| Crystal | Symmetry | System | Theory | Result |
|---|---|---|---|---|
| NbZnIn₂ | P4/mmm | - | r²SCAN+SOC | electronic density of states near the Fermi level (within about 0.2 eV) 0.600 states/eV per atom; Fermi-surface average of vF 4.519 10⁵ m/s |
| TaNb2Cr2Mo | Cmmm | - | PBEsol | electronic density of states near the Fermi level (within about 0.2 eV) 0.771 states/eV per atom; polycrystalline shear modulus in the Voigt-Reuss-Hill approximation 79.36 GPa; VRH-averaged elastic modulus E 212.9 GPa; νH 0.341; longitudinal wave speed cL in a polycrystal 5.627 km s⁻¹; speed of sound (shear waves, polycrystal) 2.763 km s⁻¹ |
| MnB | Cmcm | - | PBEsol | electronic density of states near the Fermi level (within about 0.2 eV) 0.625 states/eV per atom; Fermi-surface average of vF 2.648 10⁵ m/s; spin polarisation near the Fermi level 17.82 %; max. atomic spin moment ms 1.657 Bohr magnetons |
| CsBiN | C2/m | -1% biaxial strain in the (010) plane | AM05 | electronic density of states near the Fermi level (within about 0.2 eV) 0.555 states/eV per atom |
| TaAgPtZn | I4̄m2 | - | vdW-DF | electronic density of states near the Fermi level (within about 0.2 eV) 0.369 states/eV per atom; Fermi-surface average of vF 3.005 10⁵ m/s |
| InGa2PSb2 | P3m1 | on the lattice of InGa2PAs2 | LDA | electronic density of states near the Fermi level (within about 0.2 eV) 0.128 states/eV per atom |
| NiSe₂ | P3̄m1 | +2.4% biaxial strain in the (0001) plane, other dimensions held | r²SCAN+D3(BJ) | electronic density of states near the Fermi level (within about 0.2 eV) 0.455 states/eV per atom; Fermi-surface average of vF 4.708 10⁵ m/s; E(ε) − E(0) 14.65 meV per atom; average in-plane stress (σxx + σyy)/2 (tensile > 0) 5.181 GPa |
| TiAlSi | Cmcm | - | r²SCAN+SOC | electronic density of states near the Fermi level (within about 0.2 eV) 0.394 states/eV per atom |
| D022 VAl3 | I4/mmm | +1% biaxial strain in the (110) plane | PBEsol | electronic density of states near the Fermi level (within about 0.2 eV) 0.256 states/eV per atom; Fermi-surface average of vF 2.000 10⁵ m/s; E(ε) − E(0) 2.921 meV per atom; average in-plane stress (σxx + σyy)/2 (tensile > 0) 3.168 GPa |
| Hg₃CdSSe₃ | R3m | - | r2SCAN | electronic density of states near the Fermi level (within about 0.2 eV) 0.410 states/eV per atom |
| TaTi₃Ge₂ | I4mm | - | r²SCAN+D3(BJ)-ATM | electronic density of states near the Fermi level (within about 0.2 eV) 0.688 states/eV per atom |
| Ti₆N₂O | P3̄1m | - | WC | electronic density of states near the Fermi level (within about 0.2 eV) 0.911 states/eV per atom |
| NbCr₂Si | Ama2 | - | MS-PBEl | electronic density of states near the Fermi level (within about 0.2 eV) 0.652 states/eV per atom |
| BaAu2Ga2 | I4/mmm | - | SOGGA | electronic density of states near the Fermi level (within about 0.2 eV) 0.564 states/eV per atom |
| VNb2 | I4/mmm | - | r²SCAN+SOC | electronic density of states near the Fermi level (within about 0.2 eV) 1.549 states/eV per atom; Fermi-surface average of vF 3.956 10⁵ m/s |
| BaAl₂C₂ | P3̄m1 | - | LDA | electronic density of states near the Fermi level (within about 0.2 eV) 0.334 states/eV per atom |